Computed values

[MS0] Li2YLuS4 (I-4m2): formation energy = -2.00 eV per atom
[r2SCAN+SOC] Pd12Ag3Ge (P4/mmm): density of states within about 0.4 eV of the Fermi level = 0.850 states/eV per atom
[r²SCAN] Au2In, (101) surface slab, about 9 Å thick, with Cu for the outermost In: work function = 5.19 eV
[r²SCAN] ScZrCoSi2 (C2/m), (001) facet, 8.2 Å film: surface energy = 2.12 J/m²
[GGA-PBEsol] Pt2Cu (P-1), neutral Cu vacancy (next to 4 Cu and 8 Pt), 36-atom cell: density of states within about 0.4 eV of the Fermi level = 0.907 states/eV per atom
[HISS] ScNi4Au (F-43m), neutral Ni-on-Au antisite, 24-atom cell: density of states within about 0.4 eV of the Fermi level = 0.304 states/eV per atom, spin polarisation near the Fermi level = -16.88 %, net spin moment of the cell = 8.995 μB, largest spin moment on one atom = 1.064 μB
[HISS] Ca2Pd3Zn (R-3m), Zr-for-Ca substitution, 1 in 8: density of states within about 0.4 eV of the Fermi level = 0.351 states/eV per atom
[r²SCAN] Cd6SSe5 (P31m): bulk modulus = 53 GPa
[GGA-PBEsol] Nb3Ir4Zn (P4/mmm): bulk modulus = 263 GPa
[SevenNet-0 (machine-learned potential)] Fe12Si3Ge (Pm-3m): formation energy = -0.33 eV per atom
[GGA-PBEsol] Mg2GaHg5Te8 (I-42m), far pair (remark: doubtful): net spin moment of the cell = 0.500 μB, largest spin moment on one atom = 0.097 μB, interaction energy of the pair (negative for attraction) = 0.617 eV
[GGA-PBEsol] Zn4SiGe3O12 (P-1): formation energy = -1.74 eV per atom
[HSE] CaPtAl4 (P21/m), In-for-Al substitution (4-fold site), 1 in 16: density of states within about 0.4 eV of the Fermi level = 0.271 states/eV per atom
[r2SCAN+SOC] Zr2Pt2Ga (C2/c), (010) surface, 8.4 Å film (remark: doubtful: it includes the strain energy of another functional's geometry): surface energy = 1.83 J/m²
[r²SCAN] Zn4SSeTe2 (I-4), Sb-for-Se substitution, 1 in 4: lattice constant a = 5.809 Å, lattice constant c = 11.82 Å, mean distance from the doped site to its 4 nearest neighbours = 2.589 Å, change in volume per atom = 1.304 %
[HSE] Ca2IrRh3 (R-3m), neutral Ir vacancy, 24-atom cell (remark: doubtful: the average over energy may be far from the value at the Fermi level itself, and can even change the other way): density of states within about 0.4 eV of the Fermi level = 0.482 states/eV per atom
[HSE] ZrTi4Ir (C2/m), (100) surface, 8.1 Å film: computed band gap = 0.00 eV
[GGA-PBEsol] NpSi2 (C2/c), Nb-for-Np substitution, 1 in 8: density of states within about 0.4 eV of the Fermi level = 1.614 states/eV per atom, spin polarisation near the Fermi level = 8.98 %, net spin moment of the cell = 3.891 μB, largest spin moment on one atom = 3.296 μB
[DFT-LDA] Sc3RuAl2 (P4/mmm), neutral Sc-on-Ru antisite, 24-atom cell, from the pure elements (remark: doubtful: it includes the strain energy of another functional's geometry): formation energy = 1.88 eV
[r²SCAN] Ca5AuZn4 (P4/mmm): density of states within about 0.4 eV of the Fermi level = 0.623 states/eV per atom
[r²SCAN] ZrTiAu6 (C2/m), neutral Ti on the Au site (next to 8 Au, 2 Ti and 2 Zr), 32-atom cell: density of states within about 0.4 eV of the Fermi level = 0.680 states/eV per atom
[GGA-PBEsol] Ag3In (Pmmn), (001) surface, 10.2 Å film: density of states within about 0.2 eV of the Fermi level = 0.299 states/eV per atom
[GGA-PBEsol] CdSn3Se4 (P4/mmm): bulk modulus = 58 GPa
[TM] SrMgHfPt2 (I-4m2), (100) surface, 8.7 Å film (remark: doubtful: it includes the strain energy of another functional's geometry): surface energy = 1.36 J/m²
[GGA-PBEsol] Ta3MoSi2 (Fmm2), (110) facet, 6.5 Å film: surface energy = 2.68 J/m²
[r2SCAN+rVV10] Ge2Bi2Te5 (R3m), In-for-Ge substitution (site 2 of 2), 1 in 8: computed widest gap near the Fermi level = 0.308 eV, computed gap between filled and empty levels = 0.000 eV
[DFT-LDA] Sc2SbTe (P63/mmc): density of states within about 0.2 eV of the Fermi level = 0.584 states/eV per atom
[HSE] Sn2Ge2STe3 (P-1): volume = 27.6 Å³ per atom
[GGA-PBEsol] Mn3Ru2CoAs3 (Amm2), (010) surface, 5.5 Å film: density of states within about 0.2 eV of the Fermi level = 0.836 states/eV per atom, spin polarisation near the Fermi level = -3.89 %, largest spin moment on one atom = 3.568 μB
[r²SCAN] La3Cr2N6 (I4/mmm), (101) facet, 7.5 Å film (remark: doubtful): net magnetic moment = 0.27 μB per atom
[DFT-LDA] Sn4Ge4S3Se5 (Pm), N-for-S substitution (site 2 of 3), 1 in 6 (remark: doubtful: it includes the strain energy of another functional's geometry): substitution energy = 1.87 eV
[PET-MAD-S 1.6+D3(BJ) (machine-learned potential)] CaFAt (P4/nmm), isolated sheet, 1 layer: formation energy = -2.99 eV per atom